DFT results

R3m-phase InGaZnO4 doped on the Zn site at Ti/(Ti + Zn) = 11.1 at.% (1.4×10²¹ Ti atoms/cm³), crystal with Ga and Zn in separate layers, periodic array of neutral dopants, at the undoped r2SCAN lattice, no spin-orbit coupling by LAK on r²SCAN geometries (remark: not checked against measurements) => mean energy of the second-lowest majority-spin Ti d level in the conduction band (above the valence band edge) 4.33 eV, bottom of the second-lowest majority-spin Ti d level in the conduction band (above the valence band edge) 4.26 eV, top of the second-lowest majority-spin Ti d level in the conduction band (above the valence band edge) 4.38 eV, filling of the second-lowest majority-spin Ti d level in the conduction band 0.0 %, share on Ti of the second-lowest majority-spin Ti d level in the conduction band 68 %
Ti-substituted beta-Ga2O3 (C2/m, Ga-site fraction 2.5%, dopant concentration 9.5×10²⁰ cm⁻³), periodic array of neutral dopants, site beside 6 O, at the undoped r2SCAN lattice, no spin-orbit coupling by TASK on r²SCAN geometries (remark: not checked against measurements) => mean energy of the second-lowest majority-spin Ti d level in the conduction band (above the valence band edge) 7.02 eV, bottom of the second-lowest majority-spin Ti d level in the conduction band (above the valence band edge) 6.64 eV, top of the second-lowest majority-spin Ti d level in the conduction band (above the valence band edge) 7.37 eV, filling of the second-lowest majority-spin Ti d level in the conduction band 0.0 %, share on Ti of the second-lowest majority-spin Ti d level in the conduction band 42 %
Ti-substituted ZnO (P63mc, Zn-site dopant fraction 6.25%, dopant concentration 2.6×10²¹ cm⁻³), periodic array of neutral dopants, at the undoped r2SCAN lattice, no spin-orbit coupling by LAK on r²SCAN geometries (remark: not checked against measurements; dopant states pin the Fermi level, so the carrier count is an estimate) => mean energy of the second-lowest majority-spin Ti d level in the conduction band (above the valence band edge) 4.75 eV, bottom of the second-lowest majority-spin Ti d level in the conduction band (above the valence band edge) 4.31 eV, top of the second-lowest majority-spin Ti d level in the conduction band (above the valence band edge) 5.34 eV, filling of the second-lowest majority-spin Ti d level in the conduction band 0.0 %, share on Ti of the second-lowest majority-spin Ti d level in the conduction band 62 %